First-principles data

Crystal, Symmetry, System, Method, Remark, Result
isolated Rh adatom at an Al-alloyed B-type step edge on Rh(111) (Al in alternate edge sites), -, -, PBEsol, "the adatom is metastable, as it's lower once it enters or rearranges the surface; the added element's arrangement is assumed", distance to the nearest Rh atom (at the step's foot) 2.52 Å; Bader charge (at the step's foot) -0.35 e; magnitude of its Hirshfeld spin moment (at the step's foot) 0.00 μB
monoclinic gallium oxide, -, "C-C pair (C_O–C_O), charge -1, spin 1/2, on the O site with 3 Ga at a mean 1.87 Å and the O site with 3 Ga at a mean 1.87 Å, about C2h symmetry, nucleus: O with 3 Ga at 1.85 to 1.94 Å, 3.39 Å from the atom with the most spin, mean of 4 alike", HSE06, -, isotropic ¹⁷O hyperfine coupling a -2.13 MHz; axial ¹⁷O hyperfine coupling b (A∥ = a + 2b) -1.41 MHz; quadrupole coupling eQVzz/h of ¹⁷O 5.31 MHz; field-gradient asymmetry η 0.40; net spin on the atom (in its Voronoi cell) 0.007 electrons; net p spin on the atom (in its PAW sphere) 0.005 electrons
"hydroxylated monoclinic ZrO2(-111), with 4.5 bridging OH per nm²", -, "reacted Cl2 (split into Cl (on Zr) and ClHO (with OH from the slab, on Zr)), coverage 0.75 per nm²", r2SCAN on r2SCAN+rVV10 geometries, other products may be lower, shift of the vacuum level by the adsorbate (relative to the adsorbate-free surface) 0.51 eV
gas-phase dissociative ionization e⁻ + ZrCp2Me2 → ZrCpMe2⁺ + Cp + 2 e⁻, -, -, r2SCAN-D4//ωB97X-D3(BJ), not checked against measurements, thermochemical threshold energy at 0 K 9.99 eV
"wz-AlN:Zn,Hf with 16.7% Zn and 16.7% Hf as percentages of all cation sites", -, "stress-free, one quasi-random Al32Zn8Hf8N48 cell", HSE06, this method missed its lab check, calculated band gap (counting any defect levels) 3.3 eV
amorphous 1:1:2 indium-gallium-zinc oxide, -, "In atom (bonded to 5 O; 3.11 Å from the defect) at an O vacancy (charge 0; the missing O was bonded to 2 Ga and 1 Zn; nearest metals Ga at 1.4 Å, Ga at 1.4 Å, Zn at 2.1 Å, In at 3.1 Å and Zn at 3.2 Å)", r2SCAN, not checked against measurements; a learned potential made the glass; with the core hole its sign may differ, initial-state In 1s binding-energy shift (relative to its element's mean in the defect-free film) 0.14 eV; initial-state In 1s binding-energy shift (relative to the same atom without the defect) 0.10 eV
amorphous Ga-Zn oxide (Ga:Zn = 1:1), -, "O atom (neighbours Ga at 1.89 Å (which has 4 O), Ga at 1.90 Å (5 O), Ga at 1.99 Å (4 O); 3.97 Å from the defect) at an O vacancy holding one H (charge +1; as H on metal; the missing O was bonded to 2 Ga and 1 Zn; nearest metals Zn at 1.9 Å, Ga at 2.1 Å, Ga at 2.2 Å, Ga at 3.2 Å and Zn at 3.2 Å)", HSE06 ΔSCF on r2SCAN geometries, "not checked against measurements; a learned potential made the glass; without the cell's charged background, about 0.2 eV higher per unit of positive charge", core-level O 1s binding-energy shift (relative to its element's mean in the defect-free film) 0.33 eV
O interstitial in amorphous InGaZnO4 (cooling rate 3 K/ps), -, "at a site where it rests at charge 0 as a peroxide ion, with O bonded to Zn at 2.05 Å, In at 2.24 Å, In at 2.26 Å, and O bonded to In at 2.13 Å, In at 2.17 Å, Fermi level at the conduction band minimum, against ½O2", DD-PBE0, "a learned potential made the glass; not checked against measurements, and a related check on crystals missed; one site in one model; includes a lasting rearrangement of the glass", formation energy (charge -2) -1.69 eV
Pd2Al3, #164, O at an interstitial site (O_i), LAK + defect scattering theory, not checked against measurements, residual resistivity in the dilute limit (averaged over directions) 21.8 μΩ cm per at.%
"In-doped ZnO (P63mc, 2.08% of Zn sites substituted, 8.8×10²⁰ cm⁻³)", -, "periodic array of neutral dopants, at the undoped r2SCAN lattice, no spin-orbit coupling", r2SCAN, the same calculation in HSE06 missed its lab check, optical effective mass along c (undoped host with as many electrons in rigid bands) 0.425 m_e; optical effective mass perpendicular to c (undoped host with as many electrons in rigid bands) 0.444 m_e
aqueous-phase HF attack cleaving the Si–O linkage of a Si(OH)3-OB(OH)2 cluster representing borosilicate glass, -, "3 further explicit waters, etchant at 1 mol/L, an alternative to the lowest path found, associative path", LC-ωPBE-D3(BJ)/SMD//B3LYP-D4, this method missed its lab check, Gibbs energy barrier at 25 °C (largest rise from the reactants or any minimum reached first) 68.7 kJ/mol
all-amorphous HfO2-on-InGaZn4O7 stack, -, Hf atom (bonded to 5 O at 1.96 to 2.24 Å; 2.1 Å from the defect's centre; 0.6 Å into the amorphous HfO2 from the interface) at an O vacancy with added NH (charge +4; 0.4 Å into the amorphous InGaZn4O7 from the interface) in a stack, r2SCAN ΔSCF on HSE06 geometries, atoms' shifts narrowly missed their lab check; one small model of the interface; includes a wider rearrangement of the stack; atoms move off their sites; the passivant doesn't stay bonded at the defect; the frozen core made Hf's shifts 21% too large in test molecules, core-level Hf 4f binding-energy shift (relative to the mean line inside the amorphous HfO2 without the defect) 0.40 eV
amorphous 2:1:1 indium-gallium-zinc oxide, -, "Ga atom (bonded to 4 O; to 5 O without the defect; 2.50 Å from the defect) at an O vacancy (charge +2; the missing O was bonded to 2 In and 2 Ga; nearest metals In at 2.2 Å, In at 2.5 Å, Ga at 2.5 Å, Ga at 2.6 Å and In at 3.0 Å)", r2SCAN, "such values missed their lab check; a learned potential made the glass; includes a lasting rearrangement of the glass; the sign means little, as η is near 1", quadrupole coupling C_Q of ⁷¹Ga -17.5 MHz; field-gradient asymmetry η 0.98
RhAl (rhodium aluminide), #221, Si atom occupying a Rh lattice site (Si_Rh), LAK + defect scattering theory, not checked against measurements, residual resistivity in the dilute limit 42.0 μΩ cm per at.%
"unpassivated, adsorbate-free Si(001) surface, 2×1", -, "reaction NH3(g) → NH2* + H* (dissociative adsorption; NH2 goes to the Si atom and H to the Ge atom) at neighbouring atoms of two dimers in one row (bare Si and bare Ge), 2.36 nm² cell", transition-state theory on RPBE//r2SCAN+rVV10, "r2SCAN+rVV10 missed its lab check on barriers; a state with two lone dangling bonds may have a lower, spin-polarized form; the adsorbed state is at another site", "log10 of the rate constant of crossing the barrier in s⁻¹ (from the adsorbed state, 400 °C) 5.0; log10 of the rate constant of crossing the barrier in s⁻¹ (from the adsorbed state, 600 °C) 6.7; log10 of the rate constant of crossing the barrier in s⁻¹ (from the adsorbed state, 800 °C) 7.8; log10 of the rate constant of crossing the barrier in s⁻¹ (from the adsorbed state, 1000 °C) 8.5"
ZnS, F-43m, "antiphase boundary on (110), after sliding sideways from the ideal structure, under 3% compressive strain along the plane's normal, counting the work against that constant stress", PBEsol on r2SCAN geometries, not checked against measurements, fault energy 2363 mJ/m²
gaseous RuOF⁺, -, cation of: fluorooxoruthenium, ωB97M-V//ωB97X-D3(BJ), -, ground-state spin multiplicity 1
the aqueous cleavage of the Si-H bond of Si(GeH3)2(SiH3)-H (a cluster model of SiGe) by HF, -, "3 further explicit waters, etchant at 1 mol/L, associative path", ωB97M-V/SMD//B3LYP-D4, "this method missed its lab check; in ωB97M-V/SMD it lies below a neighboring minimum, so is no barrier from that side", "Gibbs energy of the first transition state relative to the separated reactants (Si-F forms and 2 H transfers, 25 °C) 79.9 kJ/mol"
the gas-phase dissociative ionization e⁻ + CoCp(CO)(NH3) → CoCp(NH3) + CO⁺ + 2 e⁻, -, -, ωB97M-V//ωB97X-D3(BJ), not checked against measurements; the double hybrid and the other functionals disagree; a ground state's spin is unsure, thermochemical threshold energy at 0 K 15.20 eV
gas-phase reaction TeHEt → TeH + Et, -, -, a collision-limit estimate on PBE0-D3(BJ), not checked against measurements; spin-orbit coupling is treated only roughly, log10 of an upper bound on the high-pressure rate constant in s⁻¹ (200 °C) -5.1; log10 of an upper bound on the high-pressure rate constant in s⁻¹ (300 °C) -1.2; log10 of an upper bound on the high-pressure rate constant in s⁻¹ (400 °C) 1.6
α-quartz SiO2, P3221, "C on O's site next to interstitial H, charge 0, spin 1/2, about C1 symmetry, nucleus: Si with 3 O at 1.61 to 1.62 Å and 1 C at 1.80 Å, 1.8 Å from the atom with the most spin, mean of 2 alike", DD-PBE0 on HSE06 geometries, the isotropic part lacks core polarization, isotropic ²⁹Si hyperfine coupling a 54.2 MHz; axial ²⁹Si hyperfine coupling b (A∥ = a + 2b) -1.94 MHz
unfunctionalized Cu2O(111), -, "ordered monolayer of the phosphonic acid C11H25O3P (R-PO(OH)2 → RPO3H* + H*, R = undecyl, H* on a surface anion), 3.23 molecules per nm², 1 per cell", rev-vdW-DF2, this kind of calculation missed its lab check; a non-stoichiometric surface may be more stable; includes a rearrangement of the surface, "monolayer thickness (from the uncoated surface's top atom to the molecules', not counting H) 11.7 Å"
O-deficient orthorhombic Pca2_1 ZrO2 with uncompensated vacancies on 1.56% of the O sites, -, "stress-free, Zr32O63 cell, uniform polarization reversal with oxygen crossing the cation planes, through Pbcm", r2SCAN+rVV10, -, mean travel of the anions relative to the cations 0.694 Å; effective charge of an anion over its travel -2.02 e
freestanding (110)-oriented monoclinic HfO2 (P21/c) thin film with a thickness of 8 cation layers, -, bare, r2SCAN on r2SCAN+rVV10 geometries, not checked against measurements, surface energy (mean of both faces) 1.7 J/m²; energy relative to the bulk monoclinic (P21/c) phase 491.3 meV per cation; magnitude of the difference between its faces' vacuum levels 0.00 eV
CF2CCHC(CF2)OH adspecies on the Al termination of CuAl2(001) (theta phase), -, -, detailed balance with unit sticking on r2SCAN+rVV10//rev-vdW-DF2, "the same calculation in rev-vdW-DF2 missed its lab check on binding energies; some starts fell apart, so it may be short-lived", log10 of the desorption rate constant in s⁻¹ (200 °C) -16.0; log10 of the desorption rate constant in s⁻¹ (300 °C) -9.6; log10 of the desorption rate constant in s⁻¹ (400 °C) -5.2
"missing O atom with 2 H atoms added, near the boundary of amorphous Al2O3 on amorphous InGaZn4O7", -, 0.2 Å into the amorphous Al2O3 from interface 1, HSE06, one site in one model; its depth differs with its charge, net spin moment (charge state +2) 0.00 μB
gas-phase dissociative electron attachment e⁻ + Ti(C5Me5)(OMe)3 → Ti(OMe)3⁻ + C5Me5, -, -, B2GP-PLYP-D3(BJ)//ωB97X-D3(BJ), not checked against measurements, thermochemical threshold energy at 0 K 3.32 eV
amorphous Si3N4 with 4.3 F and 4.3 NH per nm², -, "etch step (*N)3SiF + F2(g) → (*N)2SiF2 + *NF (F2 breaking the Si-N back bond), at the Si that starts bonded to F at 1.58, N at 1.73, N at 1.77 and N at 1.80 Å, whose 1.80 Å bond breaks, 1.16 nm² cell", r2SCAN+rVV10, "its edge-sharing tetrahedra may be unusually reactive; one patch of a glass that a learned potential made; one site of one small amorphous model; the surface is metastable, as it has a lower form", "highest occupied level of the slab (after the step, with any gaseous product gone, relative to vacuum) -6.43 eV; lowest unoccupied level of the slab (after the step, with any gaseous product gone, relative to vacuum) -2.79 eV; change in the cell's outward dipole (after the step, with any gaseous product gone, from the surface before the step) -0.15 e Å"
gas-phase dissociative attachment (e + Si(CF3)Cl → CF3⁻ + SiCl), -, -, ωB97M-V//ωB97X-D3(BJ), not checked against measurements, thermochemical threshold energy at 0 K 1.21 eV
C2H6 adsorbed on the (110) facet of Mo5Si3 with Si as the terminating layer, -, -, r2SCAN+rVV10//rev-vdW-DF2, the same calculation in rev-vdW-DF2 missed its lab check, adsorption energy (negative if bound) -0.26 eV; formation energy (against CH4(g) and H2(g)) 0.54 eV
HF-induced splitting of the Si–N bond in a water-solvated silicon nitride cluster (Si(NH2)(OH)2-N(SiH3)2), -, "3 further explicit waters, etchant at 1 mol/L, associative path", r2SCAN-D4/SMD//B3LYP-D4, "this method missed its lab check; in ωB97M-V/SMD it lies below a neighboring minimum, so is no barrier from that side", "Gibbs energy of the second transition state relative to the separated reactants (H transfer, 25 °C) 19.5 kJ/mol; Gibbs energy of the third transition state relative to the separated reactants (2 H transfers, 25 °C) 24.5 kJ/mol"
gaseous tris(acetylacetonato)gallium (Ga(acac)3), -, "C atom (bonded to H and 2 C; one of 3 alike), isolated molecule", PBEsol ΔSCF on r2SCAN+rVV10 geometries, "its lab check passed, but lacked some of these elements", "core-level C 1s binding energy (from the vacuum level, calibrated to one measured line) 289.46 eV; core-level C 1s binding-energy shift (relative to C bonded to 4 H in gaseous CH4) -1.38 eV"